First-principles data

Within RPBE, intergranular thorium diffusion along the Σ3(112)[1-10] symmetrical tilt boundary in fcc iridium (remark: the same calculation in r2SCAN missed its lab check) is found to have a total activation energy for diffusion along [1-10] of 2.47 eV, a total activation energy for diffusion along [11-1] of 3.29 eV, an activation energy difference relative to bulk diffusion, along the easiest direction of -0.39 eV and a lowest grain-boundary diffusion activation energy relative to bulk, including the segregation energy of -2.33 eV.
B diffusion along the Σ3 (110) twist grain boundary in bcc W was studied in RPBE (remark: the same calculation in r2SCAN missed its lab check), where its total activation energy for diffusion along [1-12] equals 1.90 eV, its total activation energy for diffusion along [1-1-1] equals 2.40 eV, its activation energy difference relative to bulk diffusion, along the easiest direction equals 0.33 eV and its lowest grain-boundary diffusion activation energy relative to bulk, including the segregation energy equals -1.17 eV.
H diffusion along the Σ9 (221)[1-10] symmetric tilt grain boundary in bcc Mo was studied in RPBE (remark: the same calculation in r2SCAN missed its lab check), where its total activation energy for diffusion along [1-10] equals 0.50 eV, its total activation energy for diffusion along [11-4] equals 0.67 eV, its activation energy difference relative to bulk diffusion, along the easiest direction equals 0.34 eV and its lowest grain-boundary diffusion activation energy relative to bulk, including the segregation energy equals -0.50 eV.
Within r²SCAN, H diffusion along the coincidence interface of Cu(111) with Al-terminated α-Al2O3(0001) (matched at 13:4 surface cells, rotated by 13.9°, Al2O3 strained by -4.2% and -4.2%) (remark: this method missed its lab check; an idealized interface; the cell's two interfaces act on each other across the thin layer) is found to have a total activation energy for diffusion along [-101] of 0.39 eV, a total activation energy for diffusion along [1-21] of 0.39 eV, an activation energy difference relative to bulk diffusion, along the easiest direction of 0.03 eV and a lowest grain-boundary diffusion activation energy relative to bulk, including the segregation energy of -0.46 eV.
Re grain-boundary diffusion in fcc Rh along the Σ5 (210)[001] symmetric tilt boundary was studied in r²SCAN (remark: this method missed its lab check), where its total activation energy for diffusion along [001] equals 2.25 eV and its total activation energy for diffusion along [1-20] equals 2.63 eV.
Within PBEsol, Cl diffusion along the (11-21)[1-100] symmetric tilt grain boundary in hcp Ru (remark: the same calculation in r2SCAN missed its lab check) is found to have a total activation energy for diffusion along [1-100] of 3.20 eV, a total activation energy for diffusion along [11-2-6] of 3.31 eV, an activation energy difference relative to bulk diffusion, along the easiest direction of -0.87 eV and a lowest grain-boundary diffusion activation energy relative to bulk, including the segregation energy of -2.01 eV.
Cu diffusion along the Ir(111)/Ti-terminated TiN(111) coincidence interface (16:13 coincidence cell, rotation angle 13.9°, TiN strained by 0.8% and 0.8%) was studied in PBEsol (remark: the same calculation in r2SCAN missed its lab check; an idealized interface; metastable, as the host can rebuild around the defect), where its total activation energy for diffusion along [-101] equals 4.06 eV, its total activation energy for diffusion along [1-21] equals 4.06 eV, its activation energy difference relative to bulk diffusion, along the easiest direction equals -0.30 eV and its lowest grain-boundary diffusion activation energy relative to bulk, including the segregation energy equals -0.55 eV.
Within r²SCAN, Mg diffusion along the Σ9 (221)[1-10] symmetric tilt grain boundary in fcc Al (remark: this method missed its lab check; may depend on the cell's width) is found to have a total activation energy for diffusion along [1-10] of 0.82 eV, an activation energy difference relative to bulk diffusion, along the easiest direction of -0.63 eV and a lowest grain-boundary diffusion activation energy relative to bulk, including the segregation energy of -0.78 eV.